compound, system, theory, remark, result
amorphous In-Zn mixed oxide with a molar In-to-Zn ratio of 1:1, "O atom (bonded to 2 In and 2 Zn; 2.64 Å from the defect) at an O vacancy with one H 3.6 Å away (charge -1; as H on metal; the missing O was bonded to 1 In and 3 Zn; the metals nearest to the vacant site are In at 2.0 Å, Zn at 2.1 Å, In at 2.4 Å, In at 2.6 Å and Zn at 3.1 Å)", r2SCAN meta-GGA, "not checked against measurements; a learned potential made the glass; it may ionize in a larger cell; metals trap two of the electrons, and in HSE06 such forms are almost never as stable as charge +1; without the cell's charged background, about 0.2 eV higher per unit of positive charge; with the core hole its sign may differ", initial-state O 1s binding energy relative to the average for oxygen in the defect-free film -0.07 eV; change in the atom's initial-state O 1s binding energy on introducing the defect 0.19 eV
amorphous In-Ga-Zn oxide (In:Ga:Zn = 5:1:6), "O atom (bonded to 2 In and 1 Zn; 3.95 Å from the defect) at interstitial H (charge -1; as H on metal; nearest metals Zn at 1.7 Å, In at 1.9 Å, Zn at 2.2 Å, Zn at 3.3 Å and Zn at 3.3 Å)", r2SCAN meta-GGA, "not checked against measurements; a learned potential made the glass; usually not the lowest form at this charge; without the cell's charged background, about 0.2 eV higher per unit of positive charge; with the core hole its sign may differ", initial-state O 1s binding energy relative to the average for oxygen in the defect-free film -0.47 eV; change in the atom's initial-state O 1s binding energy on introducing the defect -0.18 eV
amorphous In-Zn oxide (In:Zn = 1:2), "O atom (bonded to 1 In and 3 Zn; 2.73 Å from the defect) at an O vacancy holding one H (charge -1; as H on metal; the missing O was bonded to 2 In and 2 Zn; nearest metals Zn at 1.9 Å, In at 2.1 Å, In at 2.3 Å, Zn at 2.7 Å and Zn at 3.2 Å)", r2SCAN meta-GGA, "not checked against measurements; a learned potential made the glass; it may ionize in a larger cell; metals trap two of the electrons, and in HSE06 such forms are almost never as stable as charge +1; without the cell's charged background, about 0.2 eV higher per unit of positive charge; with the core hole its sign may differ", initial-state O 1s binding energy relative to the average for oxygen in the defect-free film 0.22 eV; change in the atom's initial-state O 1s binding energy on introducing the defect 0.26 eV
amorphous In-Ga mixed oxide with a molar In-to-Ga ratio of 2:1, "O atom (bonded to 3 In and 1 Ga; 2.97 Å from the defect) at interstitial H (charge +1; as a hydroxyl; nearest metals In at 2.5 Å, In at 2.7 Å, Ga at 2.7 Å, In at 2.7 Å and In at 2.9 Å)", r2SCAN meta-GGA, "not checked against measurements; a learned potential made the glass; without the cell's charged background, about 0.2 eV higher per unit of positive charge; with the core hole its sign may differ", initial-state O 1s binding energy relative to the average for oxygen in the defect-free film 0.34 eV; change in the atom's initial-state O 1s binding energy on introducing the defect 0.27 eV
amorphous In-Ga oxide (In:Ga = 1:1), "O atom (bonded to 2 In and 1 Ga; 2.63 Å from the defect) at interstitial H (charge -1; as a hydroxyl; nearest metals Ga at 2.4 Å, In at 2.5 Å, In at 2.6 Å, Ga at 2.6 Å and Ga at 2.8 Å)", r2SCAN meta-GGA, "not checked against measurements; a learned potential made the glass; it may ionize in a larger cell; metals trap two of the electrons, and in HSE06 such forms are almost never as stable as charge +1; includes a lasting rearrangement of the glass; without the cell's charged background, about 0.2 eV higher per unit of positive charge; with the core hole its sign may differ", initial-state O 1s binding energy relative to the average for oxygen in the defect-free film -0.70 eV; change in the atom's initial-state O 1s binding energy on introducing the defect 0.02 eV
non-crystalline In–Ga–Zn oxide with [In]:[Ga]:[Zn] = 3:2:1, "O atom (bonded to 2 In and 2 Zn; 3.35 Å from the defect) at an O vacancy (charge +2; the missing O was bonded to 1 In, 1 Ga and 1 Zn; nearest metals Ga at 2.2 Å, In at 2.5 Å, Zn at 2.6 Å, In at 3.1 Å and Ga at 3.5 Å)", r2SCAN meta-GGA, "not checked against measurements; a learned potential made the glass; without the cell's charged background, about 0.2 eV higher per unit of positive charge; with the core hole its sign may differ", initial-state O 1s binding energy relative to the average for oxygen in the defect-free film -0.28 eV; change in the atom's initial-state O 1s binding energy on introducing the defect 0.04 eV
amorphous In-Ga-Zn oxide (In:Ga:Zn = 5:1:3), "O atom (bonded to 2 In, 1 Ga and 1 Zn; 2.60 Å from the defect) at an O vacancy holding one H (charge -1; as H on metal; the missing O was bonded to 3 In and 1 Zn; nearest metals In at 1.6 Å, In at 2.0 Å, Zn at 2.1 Å, In at 2.7 Å and In at 3.4 Å)", r2SCAN meta-GGA, "not checked against measurements; a learned potential made the glass; it may ionize in a larger cell; metals trap two of the electrons, and in HSE06 such forms are almost never as stable as charge +1; without the cell's charged background, about 0.2 eV higher per unit of positive charge; with the core hole its sign may differ", initial-state O 1s binding energy relative to the average for oxygen in the defect-free film -0.04 eV; change in the atom's initial-state O 1s binding energy on introducing the defect -0.02 eV
amorphous Ga-Zn oxide (Ga:Zn = 5:1), "O atom (neighbours Ga at 1.91 Å (which has 4 O), Ga at 1.93 Å (4 O), Ga at 2.00 Å (4 O); 2.1 Å from the defect) at an O vacancy (charge +2; the missing O was bonded to 3 Ga; nearest metals Ga at 1.9 Å, Ga at 2.8 Å, Ga at 2.9 Å, Ga at 3.1 Å and Ga at 3.6 Å)", r2SCAN meta-GGA, "not checked against measurements; a learned potential made the glass; includes a lasting rearrangement of the glass; without the cell's charged background, about 0.2 eV higher per unit of positive charge; with the core hole its sign may differ", initial-state O 1s binding energy relative to the average for oxygen in the defect-free film 1.11 eV; change in the atom's initial-state O 1s binding energy on introducing the defect 2.08 eV
amorphous In-Zn mixed oxide with a molar In-to-Zn ratio of 1:5, "O atom (bonded to 3 In and 1 Zn; 3.39 Å from the defect) at an O vacancy (charge 0; the missing O was bonded to 1 In and 3 Zn; nearest metals In at 2.1 Å, Zn at 2.2 Å, Zn at 2.5 Å, Zn at 2.7 Å and Zn at 3.1 Å)", r2SCAN meta-GGA, not checked against measurements; a learned potential made the glass; it may ionize in a larger cell; with the core hole its sign may differ, initial-state O 1s binding energy relative to the average for oxygen in the defect-free film -0.21 eV; change in the atom's initial-state O 1s binding energy on introducing the defect -0.10 eV
non-crystalline In–Ga–Zn oxide with [In]:[Ga]:[Zn] = 2:3:1, "O atom (bonded to 2 In and 1 Ga; 3.03 Å from the defect) at an O vacancy holding one H (charge +1; as H on metal; the missing O was bonded to 1 In and 2 Ga; nearest metals Ga at 1.8 Å, In at 1.9 Å, Ga at 2.8 Å, Ga at 3.3 Å and Ga at 3.4 Å)", r2SCAN meta-GGA, "not checked against measurements; a learned potential made the glass; without the cell's charged background, about 0.2 eV higher per unit of positive charge; with the core hole its sign may differ", initial-state O 1s binding energy relative to the average for oxygen in the defect-free film 0.16 eV; change in the atom's initial-state O 1s binding energy on introducing the defect 0.09 eV
amorphous In2O3, "O atom (bonded to 3 In; 3.03 Å from the defect) at interstitial H (charge -1; as H on metal; nearest metals In at 1.9 Å, In at 2.0 Å, In at 2.8 Å, In at 3.0 Å and In at 3.3 Å)", r2SCAN meta-GGA, "not checked against measurements; a learned potential made the glass; usually not the lowest form at this charge; without the cell's charged background, about 0.2 eV higher per unit of positive charge; with the core hole its sign may differ", initial-state O 1s binding energy relative to the average for oxygen in the defect-free film -0.37 eV; change in the atom's initial-state O 1s binding energy on introducing the defect -0.06 eV
non-crystalline In–Ga–Zn oxide with [In]:[Ga]:[Zn] = 1:2:1, "O atom (bonded to 1 In, 1 Ga and 1 Zn; 3.15 Å from the defect) at an O vacancy holding two H (charge +2; as one H on metal and a hydroxyl; the missing O was bonded to 2 In, 1 Ga and 1 Zn; nearest metals Zn at 2.0 Å, In at 2.2 Å, In at 2.3 Å, Ga at 2.5 Å and In at 3.4 Å)", r2SCAN meta-GGA, "not checked against measurements; a learned potential made the glass; without the cell's charged background, about 0.2 eV higher per unit of positive charge; with the core hole its sign may differ", initial-state O 1s binding energy relative to the average for oxygen in the defect-free film -0.27 eV; change in the atom's initial-state O 1s binding energy on introducing the defect 0.27 eV
non-crystalline In–Ga–Zn oxide with [In]:[Ga]:[Zn] = 1:1:2, "O atom (bonded to 2 Ga and 1 Zn; 3.04 Å from the defect) at an O vacancy holding one H (charge -1; as H on metal; the missing O was bonded to 1 In, 1 Ga and 2 Zn; nearest metals In at 1.6 Å, Ga at 1.6 Å, Zn at 2.5 Å, Ga at 2.9 Å and Zn at 2.9 Å)", r2SCAN meta-GGA, "not checked against measurements; a learned potential made the glass; metals trap two of the electrons, and in HSE06 such forms are almost never as stable as charge +1; without the cell's charged background, about 0.2 eV higher per unit of positive charge; with the core hole its sign may differ", initial-state O 1s binding energy relative to the average for oxygen in the defect-free film -0.17 eV; change in the atom's initial-state O 1s binding energy on introducing the defect -0.23 eV
amorphous InGaZnO4, "O atom (bonded to 1 Ga and 2 Zn; to 1 In, 1 Ga and 2 Zn without the defect; 3.21 Å from the defect) at interstitial H (charge -1; as a hydroxyl; nearest metals Ga at 2.6 Å, Ga at 2.7 Å, In at 2.9 Å, Ga at 3.0 Å and Ga at 3.4 Å)", r2SCAN meta-GGA, "not checked against measurements; a learned potential made the glass; metals trap two of the electrons, and in HSE06 such forms are almost never as stable as charge +1; includes a lasting rearrangement of the glass; without the cell's charged background, about 0.2 eV higher per unit of positive charge; with the core hole its sign may differ", initial-state O 1s binding energy relative to the average for oxygen in the defect-free film 0.04 eV; change in the atom's initial-state O 1s binding energy on introducing the defect -0.44 eV
non-crystalline Ga2O3, "O atom (bonded to 3 Ga; 3.61 Å from the defect) (the higher in shift of 2 such) at interstitial H (charge -1; as a hydroxyl; nearest metals Ga at 2.3 Å, Ga at 2.5 Å, Ga at 2.7 Å, Ga at 2.8 Å and Ga at 3.0 Å)", r2SCAN meta-GGA, "not checked against measurements; a learned potential made the glass; metals trap two of the electrons; includes a lasting rearrangement of the glass; without the cell's charged background, about 0.2 eV higher per unit of positive charge; with the core hole its sign may differ", initial-state O 1s binding energy relative to the average for oxygen in the defect-free film -0.15 eV; change in the atom's initial-state O 1s binding energy on introducing the defect 0.19 eV
non-crystalline In–Ga–Zn oxide with [In]:[Ga]:[Zn] = 1:4:1, "O atom (bonded to 1 In and 2 Ga; 2.89 Å from the defect) at interstitial H (charge -1; as H on metal; nearest metals Ga at 1.6 Å, Zn at 1.8 Å, Ga at 2.8 Å, Ga at 2.9 Å and Ga at 3.0 Å)", r2SCAN meta-GGA, "not checked against measurements; a learned potential made the glass; usually not the lowest form at this charge; without the cell's charged background, about 0.2 eV higher per unit of positive charge; with the core hole its sign may differ", initial-state O 1s binding energy relative to the average for oxygen in the defect-free film 0.07 eV; change in the atom's initial-state O 1s binding energy on introducing the defect -0.12 eV
amorphous Ga-Zn mixed oxide with a molar Ga-to-Zn ratio of 1:5, "O atom (neighbours Ga at 1.85 Å (which has 4 O), Zn at 1.91 Å (4 O), Zn at 2.04 Å (4 O), Zn at 2.09 Å (4 O)), non-defective cell, melt-quench realization 5", r2SCAN meta-GGA, not checked against measurements; a learned potential made the glass, initial-state O 1s binding energy relative to the average for oxygen in the defect-free film 0.32 eV
amorphous Ga-Zn oxide (Ga:Zn = 2:1), "O atom (bonded to 1 Ga and 2 Zn; 2.78 Å from the defect) at an O vacancy (charge +2; the missing O was bonded to 2 Ga and 1 Zn; nearest metals Zn at 2.2 Å, Ga at 2.7 Å, Ga at 3.3 Å, Ga at 3.5 Å and Zn at 3.5 Å)", r2SCAN meta-GGA, "not checked against measurements; a learned potential made the glass; without the cell's charged background, about 0.2 eV higher per unit of positive charge; with the core hole its sign may differ", initial-state O 1s binding energy relative to the average for oxygen in the defect-free film -0.37 eV; change in the atom's initial-state O 1s binding energy on introducing the defect 0.38 eV
amorphous In-Ga-Zn oxide (In:Ga:Zn = 1:3:2), "O atom (bonded to 2 Ga and 1 Zn; 3.29 Å from the defect) at interstitial H (charge -1; as H on metal; nearest metals Zn at 1.7 Å, Zn at 1.7 Å, Ga at 2.6 Å, Ga at 3.0 Å and Zn at 3.6 Å)", r2SCAN meta-GGA, "not checked against measurements; a learned potential made the glass; usually not the lowest form at this charge; without the cell's charged background, about 0.2 eV higher per unit of positive charge; with the core hole its sign may differ", initial-state O 1s binding energy relative to the average for oxygen in the defect-free film 0.01 eV; change in the atom's initial-state O 1s binding energy on introducing the defect -0.12 eV
amorphous In-Zn mixed oxide with a molar In-to-Zn ratio of 1:3, "O atom (bonded to 3 In; to 3 In and 1 Zn without the defect; 3.95 Å from the defect) at interstitial H (charge -1; as a hydroxyl; nearest metals Zn at 2.3 Å, Zn at 2.4 Å, Zn at 2.4 Å, In at 2.7 Å and Zn at 2.8 Å)", r2SCAN meta-GGA, "not checked against measurements; a learned potential made the glass; it may ionize in a larger cell; metals trap two of the electrons, and in HSE06 such forms are almost never as stable as charge +1; includes a lasting rearrangement of the glass; without the cell's charged background, about 0.2 eV higher per unit of positive charge; with the core hole its sign may differ", initial-state O 1s binding energy relative to the average for oxygen in the defect-free film -0.75 eV; change in the atom's initial-state O 1s binding energy on introducing the defect -0.87 eV
amorphous Ga-Zn mixed oxide with a molar Ga-to-Zn ratio of 1:2, "O atom (bonded to 1 Ga and 2 Zn; 3.73 Å from the defect) at interstitial H (charge -1; as a hydroxyl; nearest metals Zn at 2.4 Å, Zn at 2.4 Å, Zn at 2.4 Å, Zn at 2.7 Å and Ga at 2.9 Å)", r2SCAN meta-GGA, "not checked against measurements; a learned potential made the glass; it may ionize in a larger cell; metals trap two of the electrons, and in HSE06 such forms are almost never as stable as charge +1; includes a lasting rearrangement of the glass; without the cell's charged background, about 0.2 eV higher per unit of positive charge; with the core hole its sign may differ", initial-state O 1s binding energy relative to the average for oxygen in the defect-free film -0.96 eV; change in the atom's initial-state O 1s binding energy on introducing the defect 0.05 eV
non-crystalline In–Ga–Zn oxide with [In]:[Ga]:[Zn] = 3:1:2, "O atom (bonded to 1 In, 2 Ga and 1 Zn; 2.49 Å from the defect) at an O vacancy with one H 2.3 Å away (charge -1; as H on metal; the missing O was bonded to 3 In and 1 Ga; the metals nearest to the vacant site are Ga at 1.8 Å, In at 2.1 Å, In at 2.3 Å, In at 2.7 Å and Zn at 3.0 Å)", r2SCAN meta-GGA, "not checked against measurements; a learned potential made the glass; the structure isn't a minimum in HSE06; it may ionize in a larger cell; metals trap two of the electrons, and in HSE06 such forms are almost never as stable as charge +1; without the cell's charged background, about 0.2 eV higher per unit of positive charge; with the core hole its sign may differ", initial-state O 1s binding energy relative to the average for oxygen in the defect-free film 0.14 eV; change in the atom's initial-state O 1s binding energy on introducing the defect 0.26 eV
amorphous In-Ga-Zn oxide (In:Ga:Zn = 1:3:6), "O atom (bonded to 1 In and 3 Zn; 3.43 Å from the defect) at an O vacancy (charge 0; the missing O was bonded to 1 In, 1 Ga and 2 Zn; nearest metals In at 1.6 Å, Ga at 1.9 Å, Zn at 2.1 Å, Zn at 2.1 Å and Zn at 3.5 Å)", r2SCAN meta-GGA, not checked against measurements; a learned potential made the glass; with the core hole its sign may differ, initial-state O 1s binding energy relative to the average for oxygen in the defect-free film -0.03 eV; change in the atom's initial-state O 1s binding energy on introducing the defect -0.18 eV
non-crystalline In–Ga–Zn oxide with [In]:[Ga]:[Zn] = 3:1:1, "O atom (bonded to 2 In and 1 Ga; 2.68 Å from the defect) at interstitial H (charge -1; as H on metal; nearest metals Zn at 1.6 Å, In at 2.0 Å, In at 2.7 Å, Ga at 3.1 Å and In at 3.4 Å)", r2SCAN meta-GGA, "not checked against measurements; a learned potential made the glass; usually not the lowest form at this charge; without the cell's charged background, about 0.2 eV higher per unit of positive charge; with the core hole its sign may differ", initial-state O 1s binding energy relative to the average for oxygen in the defect-free film -0.53 eV; change in the atom's initial-state O 1s binding energy on introducing the defect -0.20 eV
amorphous In-Ga-Zn oxide (In:Ga:Zn = 10:1:1), "O atom (bonded to 3 In and 1 Ga; 2.65 Å from the defect) at an O vacancy holding two H (charge +2; as one H on metal and a hydroxyl; the missing O was bonded to 3 In and 1 Ga; nearest metals Ga at 1.8 Å, In at 2.2 Å, In at 2.5 Å, In at 2.8 Å and In at 3.6 Å)", r2SCAN meta-GGA, "not checked against measurements; a learned potential made the glass; includes a lasting rearrangement of the glass; without the cell's charged background, about 0.2 eV higher per unit of positive charge; with the core hole its sign may differ", initial-state O 1s binding energy relative to the average for oxygen in the defect-free film 0.50 eV; change in the atom's initial-state O 1s binding energy on introducing the defect 0.32 eV
amorphous In-Ga oxide (In:Ga = 1:2), "O atom (bonded to 2 In and 1 Ga; 2.78 Å from the defect) at an O vacancy holding one H (charge -1; as H on metal; the missing O was bonded to 2 In and 1 Ga; nearest metals In at 1.6 Å, Ga at 1.8 Å, In at 2.5 Å, Ga at 3.1 Å and Ga at 3.3 Å)", r2SCAN meta-GGA, "not checked against measurements; a learned potential made the glass; metals trap two of the electrons, and in HSE06 such forms are almost never as stable as charge +1; without the cell's charged background, about 0.2 eV higher per unit of positive charge; with the core hole its sign may differ", initial-state O 1s binding energy relative to the average for oxygen in the defect-free film -0.56 eV; change in the atom's initial-state O 1s binding energy on introducing the defect -0.43 eV
amorphous In-Ga-Zn oxide (In:Ga:Zn = 2:1:2), "O atom (bonded to 1 In, 1 Ga and 2 Zn; 3.94 Å from the defect) at interstitial H (charge -1; as a hydroxyl; nearest metals Zn at 2.5 Å, In at 2.7 Å, In at 2.8 Å, In at 3.0 Å and Zn at 3.1 Å)", r2SCAN meta-GGA, "not checked against measurements; a learned potential made the glass; metals trap two of the electrons, and in HSE06 such forms are almost never as stable as charge +1; includes a lasting rearrangement of the glass; without the cell's charged background, about 0.2 eV higher per unit of positive charge; with the core hole its sign may differ", initial-state O 1s binding energy relative to the average for oxygen in the defect-free film 0.08 eV; change in the atom's initial-state O 1s binding energy on introducing the defect -0.21 eV
amorphous In-Zn mixed oxide with a molar In-to-Zn ratio of 5:1, "O atom (bonded to 2 In and 2 Zn; 3.59 Å from the defect) at interstitial H (charge +1; as a hydroxyl; nearest metals Zn at 2.5 Å, In at 2.6 Å, In at 2.7 Å, In at 2.9 Å and In at 3.1 Å)", r2SCAN meta-GGA, "not checked against measurements; a learned potential made the glass; without the cell's charged background, about 0.2 eV higher per unit of positive charge; with the core hole its sign may differ", initial-state O 1s binding energy relative to the average for oxygen in the defect-free film -0.33 eV; change in the atom's initial-state O 1s binding energy on introducing the defect -0.06 eV
non-crystalline In–Ga–Zn oxide with [In]:[Ga]:[Zn] = 2:1:3, "O atom (bonded to 3 In and 1 Zn; 3.24 Å from the defect) at interstitial H (charge -1; as H on metal; nearest metals Zn at 1.9 Å, In at 1.9 Å, Zn at 2.1 Å, Zn at 2.2 Å and In at 3.4 Å)", r2SCAN meta-GGA, "not checked against measurements; a learned potential made the glass; usually not the lowest form at this charge; includes a lasting rearrangement of the glass; without the cell's charged background, about 0.2 eV higher per unit of positive charge; with the core hole its sign may differ", initial-state O 1s binding energy relative to the average for oxygen in the defect-free film -0.05 eV; change in the atom's initial-state O 1s binding energy on introducing the defect -0.31 eV
amorphous In-Zn mixed oxide with a molar In-to-Zn ratio of 2:1, "O atom (bonded to 2 In and 1 Zn; 3.98 Å from the defect) at interstitial H (charge -1; as a hydroxyl; nearest metals In at 2.4 Å, In at 2.7 Å, In at 2.7 Å, In at 3.3 Å and In at 3.4 Å)", r2SCAN meta-GGA, "not checked against measurements; a learned potential made the glass; it may ionize in a larger cell; metals trap two of the electrons, and in HSE06 such forms are almost never as stable as charge +1; without the cell's charged background, about 0.2 eV higher per unit of positive charge; with the core hole its sign may differ", initial-state O 1s binding energy relative to the average for oxygen in the defect-free film -0.28 eV; change in the atom's initial-state O 1s binding energy on introducing the defect 0.32 eV
non-crystalline In–Ga–Zn oxide with [In]:[Ga]:[Zn] = 2:1:1, "O atom (bonded to 4 In; 3.55 Å from the defect) at an O vacancy with one H 2.3 Å away (charge -1; as H on metal; the missing O was bonded to 1 In and 2 Ga; the metals nearest to the vacant site are Ga at 1.7 Å, In at 1.7 Å, Ga at 2.2 Å, Zn at 3.2 Å and In at 3.2 Å)", r2SCAN meta-GGA, "not checked against measurements; a learned potential made the glass; it may ionize in a larger cell; metals trap two of the electrons, and in HSE06 such forms are almost never as stable as charge +1; without the cell's charged background, about 0.2 eV higher per unit of positive charge; with the core hole its sign may differ", initial-state O 1s binding energy relative to the average for oxygen in the defect-free film 0.18 eV; change in the atom's initial-state O 1s binding energy on introducing the defect 0.10 eV
amorphous In-Ga mixed oxide with a molar In-to-Ga ratio of 1:5, "O atom (bonded to 3 Ga; 3.76 Å from the defect) at an O vacancy (charge +2; the missing O was bonded to 3 Ga; nearest metals Ga at 1.8 Å, Ga at 2.3 Å, Ga at 2.4 Å, Ga at 2.5 Å and In at 3.5 Å)", r2SCAN meta-GGA, "not checked against measurements; a learned potential made the glass; without the cell's charged background, about 0.2 eV higher per unit of positive charge; with the core hole its sign may differ", initial-state O 1s binding energy relative to the average for oxygen in the defect-free film 0.71 eV; change in the atom's initial-state O 1s binding energy on introducing the defect 0.20 eV